alpha-dimagnesium silicate; r²SCAN (on a learned potential's structures, which DFT didn't relax again where its forces were small, with any size correction from that potential's own relaxations); interstitial Cu migration barrier along the lowest-energy path 0.98 eV